Relaxed structures from a DFT study of Ge on C's site at the perfect 60° dislocation in C (Fd-3m)

They can include metastable forms and reference structures, such as a clean host or a free molecule. Learned potentials proposed many of the starting structures, and made any amorphous part.

The defect in the dipole's cell (C575Ge), relaxed in r2SCAN:
576
Lattice="12.0139 -12.4428 -0.6618 14.2418 12.4428 0.4701 0 0 10.0687" pbc="T T T"
C 15.672 -0.236 -0.067
C 17.028 0.323 -0.084
C 12.979 -10.635 0.022
C 14.508 -10.131 0.042
C 10.18 -2.404 0.03
C 14.497 -2.344 0.019
C 11.557 -1.852 -0.009
C 15.923 -1.791 0.02
C 10.148 -10.097 0.058
C 10.252 -8.558 0.097
C 14.614 -8.581 0.074
C 16.131 -8.087 0.107
C 11.71 -8.047 0.081
C 11.746 -6.505 0.091
C 16.149 -6.504 0.113
C 8.889 -6.009 0.148
C 13.196 -5.984 0.081
C 8.875 -4.508 0.131
C 13.164 -4.431 0.064
C 17.612 -4.363 0.134
C 10.271 -3.95 0.081
C 14.604 -3.901 0.063
C 7.426 -2.122 0.141
C 7.457 -6.493 0.22
C 17.638 -5.974 0.152
C 19.114 -3.783 0.181
C 19.054 -2.159 0.159
C 7.208 -0.684 0.197
C 6.024 -4.045 0.325
C 20.819 -1.666 0.31
C 4.593 -4.473 0.391
C 6.046 -2.589 0.359
C 25.497 -0.244 0.423
C 21.179 -0.125 0.37
C 22.69 0.311 0.434
C 3.335 -1.863 0.521
C 22.931 1.862 0.543
C 3.574 -0.311 0.631
C 0.762 0.265 0.633
C 5.085 0.118 0.695
C 20.221 2.578 0.705
C 20.246 4.034 0.737
C 21.679 4.464 0.67
C 5.441 1.66 0.754
C 18.83 6.481 0.831
C 19.056 0.669 0.867
C 7.196 2.144 0.903
C 18.84 2.108 0.922
C 7.134 3.771 0.882
C 8.632 4.348 0.928
C 17.399 4.489 0.925
C 8.598 5.963 0.906
C 17.412 5.999 0.897
C 10.079 6.492 0.943
C 14.529 6.487 0.922
C 10.331 1.774 1.044
C 11.758 2.327 1.045
C 16.089 2.373 1.024
C 11.646 3.884 0.999
C 16.005 3.903 0.965
C 13.09 4.415 0.996
C 13.054 5.968 0.978
C 10.115 8.081 0.955
C 14.556 8.051 0.979
C 11.639 8.579 0.989
C 16.015 8.56 0.963
C 11.748 10.135 1.02
C 16.117 10.103 1.005
C 13.277 10.662 1.031
C 9.235 -0.344 1.146
C 10.587 0.218 1.131
C 14.704 1.833 1.072
C 13.518 -0.269 1.181
C 17.867 -0.12 1.207
C 14.91 0.276 1.165
C 10.813 -10.622 1.293
C 12.302 -10.111 1.294
C 12.412 -8.566 1.328
C 13.899 -8.055 1.334
C 13.929 -6.5 1.342
C 11 -4.454 1.34
C 15.37 -4.408 1.34
C 12.417 -3.919 1.315
C 12.314 -2.365 1.268
C 16.739 -2.284 1.321
C 9.449 -1.922 1.285
C 13.719 -1.827 1.253
C 18.22 -1.669 1.343
C 9.562 -8.034 1.377
C 9.596 -6.515 1.391
C 18.387 -6.505 1.437
C 11.027 -5.992 1.357
C 15.404 -5.981 1.357
C 8.17 -4.052 1.418
C 16.838 -3.856 1.362
C 8.133 -2.585 1.359
C 6.738 -6.005 1.521
C 6.741 -4.529 1.533
C 19.87 -4.32 1.473
C 21.401 -3.822 1.543
C 21.484 -2.249 1.576
C 23.084 -1.771 1.626
C 20.503 0.522 1.586
C 3.898 -3.94 1.688
C 3.966 -2.42 1.738
C 5.369 -2.012 1.701
C 23.327 -0.228 1.679
C 24.844 0.277 1.701
C 22.28 2.412 1.837
C 7.133 -0.626 1.898
C 5.666 -0.496 1.935
C 1.422 -0.263 1.883
C 2.946 0.233 1.91
C 20.854 1.996 1.871
C 22.363 3.932 1.89
C 3.177 1.772 1.96
C 4.771 2.24 2.009
C 4.849 3.814 2.04
C 15.337 5.909 2.045
C 6.377 4.308 2.108
C 19.531 4.508 2.053
C 19.536 5.988 2.062
C 7.854 6.493 2.143
C 8.033 1.676 2.226
C 18.168 2.485 2.237
C 9.408 3.842 2.217
C 18.118 3.999 2.176
C 10.869 4.389 2.236
C 15.28 4.406 2.202
C 10.808 5.972 2.203
C 12.263 6.479 2.223
C 16.708 6.501 2.15
C 16.702 8.034 2.196
C 12.347 8.057 2.249
C 13.844 8.625 2.239
C 8.34 0.145 2.303
C 12.534 1.807 2.33
C 16.835 1.889 2.304
C 9.511 2.274 2.259
C 13.941 2.348 2.313
C 13.835 3.901 2.26
C 13.95 10.15 2.268
C 15.457 10.64 2.285
C 11.348 -0.295 2.425
C 12.738 0.249 2.409
C 17.115 0.348 2.444
C 12.978 -10.636 2.541
C 14.5 -2.339 2.537
C 11.557 -1.854 2.512
C 15.934 -1.787 2.54
C 15.717 -0.233 2.462
C 10.145 -10.097 2.571
C 14.506 -10.13 2.559
C 10.25 -8.557 2.613
C 14.613 -8.58 2.592
C 16.131 -8.086 2.624
C 11.71 -8.047 2.597
C 11.746 -6.505 2.607
C 16.149 -6.503 2.63
C 13.197 -5.984 2.598
C 13.164 -4.43 2.581
C 10.271 -3.953 2.603
C 14.606 -3.899 2.58
C 10.182 -2.407 2.551
C 7.387 -2.045 2.571
C 7.455 -6.499 2.741
C 8.889 -6.015 2.673
C 17.638 -5.973 2.669
C 8.876 -4.517 2.659
C 17.612 -4.362 2.651
C 19.112 -3.782 2.695
C 19.058 -2.152 2.676
C 6.024 -4.027 2.838
C 20.785 -1.668 2.823
C 4.59 -4.464 2.909
C 6.043 -2.552 2.861
C 25.501 -0.248 2.947
C 21.077 -0.126 2.867
C 22.665 0.317 2.935
C 3.352 -1.847 3.047
C 22.923 1.863 3.054
C 3.606 -0.311 3.165
C 5.187 0.122 3.233
C 0.759 0.263 3.153
C 20.222 2.542 3.238
C 21.676 4.455 3.19
C 5.475 1.663 3.277
C 20.242 4.016 3.261
C 7.192 2.139 3.422
C 7.137 3.771 3.403
C 8.633 4.348 3.448
C 17.392 4.502 3.44
C 8.601 5.963 3.43
C 17.382 6.001 3.424
C 18.816 6.489 3.359
C 18.877 2.03 3.527
C 16.081 2.389 3.548
C 11.624 3.848 3.52
C 15.998 3.933 3.496
C 13.044 4.383 3.518
C 12.837 5.897 3.501
C 10.084 6.494 3.469
Ge 14.499 6.501 3.487
C 10.114 8.08 3.475
C 14.565 8.271 3.509
C 11.636 8.58 3.508
C 16.035 8.612 3.488
C 11.751 10.134 3.54
C 16.142 10.132 3.529
C 10.537 0.211 3.637
C 10.314 1.76 3.56
C 14.702 1.839 3.587
C 11.741 2.307 3.563
C 13.278 10.654 3.559
C 9.144 -0.369 3.655
C 13.52 -0.266 3.69
C 14.909 0.278 3.675
C 10.809 -10.622 3.81
C 12.301 -10.112 3.812
C 12.411 -8.566 3.845
C 12.419 -3.919 3.832
C 12.315 -2.365 3.785
C 16.737 -2.292 3.839
C 9.429 -1.91 3.794
C 13.72 -1.827 3.769
C 17.919 -0.162 3.796
C 13.898 -8.055 3.851
C 9.566 -8.034 3.895
C 9.599 -6.519 3.908
C 13.929 -6.5 3.859
C 11.028 -5.993 3.874
C 15.403 -5.982 3.874
C 11.003 -4.455 3.857
C 15.369 -4.41 3.857
C 8.15 -4.014 3.92
C 16.836 -3.86 3.88
C 8.096 -2.502 3.861
C 18.219 -1.692 3.872
C 18.387 -6.504 3.955
C 6.738 -5.999 4.034
C 6.737 -4.52 4.045
C 19.87 -4.318 3.991
C 21.4 -3.821 4.06
C 21.484 -2.245 4.09
C 23.082 -1.77 4.139
C 3.904 -3.937 4.212
C 5.413 -2.004 4.229
C 23.317 -0.228 4.189
C 24.841 0.278 4.216
C 20.599 0.489 4.165
C 19.13 0.611 4.201
C 3.986 -2.414 4.263
C 1.419 -0.262 4.4
C 2.937 0.232 4.421
C 20.897 2.004 4.397
C 22.301 2.419 4.359
C 22.371 3.935 4.408
C 5.762 -0.531 4.515
C 3.175 1.772 4.473
C 4.772 2.243 4.524
C 4.849 3.816 4.556
C 6.377 4.31 4.626
C 19.527 4.518 4.566
C 19.536 5.994 4.579
C 18.132 2.57 4.74
C 9.407 3.838 4.74
C 18.098 4.038 4.683
C 7.854 6.495 4.663
C 16.704 6.498 4.744
C 16.704 8.035 4.729
C 8.033 1.653 4.757
C 12.535 1.807 4.848
C 16.815 1.903 4.816
C 9.51 2.265 4.779
C 13.942 2.347 4.833
C 13.836 3.899 4.793
C 10.869 4.386 4.764
C 15.281 4.402 4.801
C 10.808 5.97 4.763
C 12.262 6.479 4.774
C 12.347 8.056 4.766
C 13.843 8.624 4.79
C 13.948 10.149 4.827
C 15.453 10.64 4.811
C 11.347 -0.296 4.935
C 8.394 0.102 4.892
C 12.739 0.25 4.919
C 15.331 5.902 4.922
C 11.556 -1.853 5.025
C 15.672 -0.234 4.968
C 17.026 0.327 4.953
C 12.979 -10.636 5.06
C 10.148 -10.097 5.093
C 14.508 -10.131 5.077
C 10.251 -8.558 5.132
C 14.614 -8.581 5.109
C 16.131 -8.087 5.142
C 11.71 -8.047 5.115
C 11.746 -6.505 5.125
C 16.149 -6.504 5.147
C 13.196 -5.984 5.115
C 13.164 -4.431 5.098
C 10.271 -3.95 5.115
C 14.604 -3.9 5.097
C 10.18 -2.405 5.064
C 14.497 -2.343 5.054
C 15.923 -1.79 5.055
C 8.889 -6.009 5.181
C 17.638 -5.974 5.187
C 8.875 -4.509 5.165
C 17.612 -4.363 5.169
C 19.114 -3.783 5.216
C 19.054 -2.159 5.194
C 7.425 -2.123 5.176
C 7.207 -0.684 5.233
C 7.457 -6.493 5.255
C 20.818 -1.666 5.346
C 4.592 -4.473 5.431
C 6.023 -4.045 5.362
C 6.046 -2.589 5.395
C 21.179 -0.125 5.405
C 25.497 -0.246 5.471
C 22.69 0.31 5.469
C 3.335 -1.863 5.558
C 22.931 1.862 5.577
C 3.574 -0.311 5.667
C 5.085 0.118 5.73
C 0.762 0.264 5.673
C 20.22 2.579 5.74
C 21.678 4.464 5.704
C 5.441 1.66 5.79
C 20.246 4.035 5.773
C 19.055 0.67 5.902
C 7.196 2.144 5.939
C 7.134 3.771 5.919
C 18.83 6.482 5.889
C 18.84 2.109 5.958
C 11.646 3.884 6.039
C 16.005 3.903 6.039
C 8.632 4.348 5.967
C 13.089 4.415 6.04
C 17.399 4.49 5.975
C 8.598 5.963 5.953
C 13.053 5.967 6.025
C 17.412 6 5.969
C 10.078 6.492 5.996
C 10.115 8.08 5.995
C 14.555 8.051 6.024
C 11.639 8.579 6.026
C 16.014 8.56 6.006
C 16.116 10.103 6.044
C 10.331 1.774 6.08
C 14.704 1.833 6.112
C 11.758 2.326 6.082
C 16.089 2.373 6.082
C 14.526 6.487 6.058
C 11.748 10.135 6.06
C 13.278 10.66 6.086
C 9.235 -0.344 6.181
C 13.518 -0.269 6.216
C 17.867 -0.12 6.243
C 10.587 0.218 6.167
C 14.91 0.276 6.2
C 10.812 -10.621 6.33
C 12.302 -10.111 6.329
C 12.417 -3.919 6.349
C 12.313 -2.365 6.303
C 9.449 -1.922 6.319
C 13.719 -1.827 6.288
C 12.412 -8.565 6.362
C 13.899 -8.055 6.368
C 9.562 -8.033 6.411
C 9.596 -6.514 6.424
C 13.929 -6.499 6.376
C 11.027 -5.992 6.39
C 15.404 -5.981 6.391
C 11.001 -4.454 6.374
C 15.37 -4.408 6.374
C 16.837 -3.856 6.396
C 8.133 -2.585 6.394
C 16.739 -2.284 6.355
C 18.22 -1.669 6.377
C 18.386 -6.506 6.473
C 19.87 -4.321 6.509
C 8.171 -4.051 6.452
C 6.742 -6.005 6.558
C 6.743 -4.529 6.568
C 21.402 -3.823 6.579
C 21.484 -2.249 6.612
C 20.502 0.523 6.62
C 3.897 -3.941 6.726
C 5.368 -2.012 6.737
C 23.083 -1.772 6.663
C 23.327 -0.228 6.715
C 24.844 0.278 6.739
C 3.964 -2.423 6.775
C 7.133 -0.625 6.934
C 1.421 -0.269 6.921
C 2.944 0.229 6.946
C 20.854 1.996 6.905
C 22.281 2.413 6.872
C 22.363 3.932 6.924
C 5.665 -0.497 6.97
C 3.176 1.77 6.996
C 4.77 2.239 7.044
C 4.848 3.813 7.075
C 6.376 4.307 7.144
C 19.534 4.508 7.09
C 19.544 5.988 7.103
C 18.12 3.998 7.216
C 7.853 6.492 7.182
C 16.673 6.511 7.233
C 16.701 8.03 7.241
C 8.342 0.147 7.338
C 8.035 1.678 7.262
C 16.837 1.882 7.345
C 9.516 2.278 7.295
C 18.17 2.483 7.275
C 9.414 3.846 7.255
C 13.84 3.903 7.305
C 10.881 4.397 7.278
C 15.26 4.434 7.285
C 10.842 5.971 7.262
C 15.233 5.985 7.289
C 12.323 6.49 7.276
C 12.358 8.05 7.282
C 13.849 8.567 7.29
C 13.96 10.119 7.325
C 15.453 10.628 7.326
C 12.738 0.25 7.445
C 12.537 1.811 7.366
C 13.943 2.348 7.351
C 11.557 -1.853 7.547
C 11.349 -0.293 7.459
C 15.718 -0.235 7.497
C 17.117 0.345 7.482
C 12.978 -10.636 7.575
C 10.145 -10.095 7.605
C 14.505 -10.131 7.594
C 10.25 -8.556 7.647
C 14.613 -8.58 7.626
C 11.71 -8.046 7.631
C 11.746 -6.504 7.641
C 13.197 -5.983 7.632
C 13.164 -4.43 7.615
C 10.272 -3.952 7.638
C 14.605 -3.899 7.614
C 10.182 -2.406 7.586
C 14.5 -2.34 7.571
C 7.388 -2.043 7.606
C 15.934 -1.788 7.574
C 16.13 -8.086 7.659
C 16.148 -6.503 7.664
C 8.892 -6.015 7.708
C 17.637 -5.974 7.704
C 8.878 -4.517 7.693
C 17.612 -4.362 7.685
C 19.112 -3.783 7.73
C 19.059 -2.153 7.71
C 7.46 -6.499 7.775
C 4.593 -4.464 7.943
C 6.026 -4.026 7.872
C 6.044 -2.552 7.896
C 20.784 -1.668 7.857
C 21.077 -0.126 7.901
C 25.503 -0.253 7.981
C 22.664 0.317 7.969
C 3.341 -1.865 8.08
C 22.923 1.864 8.088
C 3.598 -0.319 8.199
C 0.759 0.261 8.187
C 21.678 4.455 8.224
C 5.184 0.119 8.267
C 5.473 1.661 8.311
C 20.224 2.54 8.272
C 20.246 4.014 8.295
C 7.137 3.771 8.438
C 18.82 6.489 8.392
C 7.194 2.139 8.457
C 15.994 3.933 8.531
C 8.636 4.349 8.483
C 17.391 4.503 8.474
C 8.606 5.962 8.464
C 13.059 5.974 8.536
C 17.384 6.006 8.46
C 10.099 6.493 8.504
C 14.518 6.496 8.525
C 14.552 8.046 8.537
C 10.121 8.079 8.509
C 11.643 8.576 8.542
C 16.014 8.556 8.52
C 10.322 1.773 8.594
C 14.703 1.836 8.622
C 18.88 2.027 8.561
C 11.756 2.325 8.597
C 16.082 2.385 8.583
C 11.648 3.886 8.554
C 13.091 4.417 8.553
C 11.753 10.129 8.575
C 16.118 10.1 8.563
C 13.283 10.641 8.593
C 9.147 -0.364 8.689
C 13.52 -0.267 8.724
C 10.541 0.218 8.672
C 14.91 0.276 8.709
C 10.809 -10.62 8.842
C 12.3 -10.111 8.845
C 12.316 -2.365 8.819
C 9.43 -1.907 8.828
C 13.72 -1.827 8.803
C 17.921 -0.166 8.83
C 12.411 -8.565 8.879
C 13.898 -8.055 8.885
C 9.567 -8.033 8.93
C 9.6 -6.518 8.943
C 13.928 -6.5 8.894
C 11.029 -5.992 8.909
C 15.403 -5.982 8.909
C 11.003 -4.454 8.891
C 15.369 -4.411 8.892
C 12.419 -3.919 8.866
C 16.835 -3.86 8.914
C 8.097 -2.5 8.895
C 16.737 -2.293 8.873
C 18.22 -1.694 8.906
C 18.386 -6.504 8.987
C 19.871 -4.318 9.023
C 8.152 -4.013 8.954
C 6.743 -5.999 9.066
C 6.74 -4.52 9.079
C 21.402 -3.821 9.092
C 21.485 -2.245 9.123
C 3.905 -3.938 9.242
C 23.082 -1.771 9.171
C 23.317 -0.228 9.222
C 24.84 0.28 9.245
C 20.6 0.488 9.199
C 19.131 0.609 9.235
C 3.985 -2.417 9.295
C 5.412 -2.005 9.262
C 1.418 -0.267 9.431
C 20.899 2.003 9.431
C 22.302 2.419 9.394
C 22.372 3.935 9.443
C 5.762 -0.531 9.548
C 2.935 0.229 9.454
C 3.174 1.771 9.506
C 4.771 2.243 9.557
C 4.848 3.816 9.59
C 19.53 4.517 9.597
C 19.543 5.994 9.607
C 18.101 4.035 9.712
C 6.376 4.31 9.659
C 15.235 5.984 9.747
C 7.853 6.494 9.694
C 16.677 6.507 9.734
C 8.034 1.655 9.79
C 16.818 1.895 9.844
C 9.514 2.27 9.812
C 18.134 2.567 9.771
C 9.412 3.843 9.77
C 13.841 3.903 9.816
C 10.881 4.395 9.792
C 15.263 4.434 9.785
C 10.842 5.97 9.774
C 12.323 6.49 9.79
C 16.706 8.03 9.753
C 12.358 8.05 9.801
C 13.849 8.568 9.805
C 13.958 10.119 9.838
C 15.45 10.628 9.839
C 8.395 0.104 9.925
C 12.538 1.811 9.88
C 13.945 2.348 9.864
C 11.349 -0.294 9.969
C 12.74 0.251 9.952
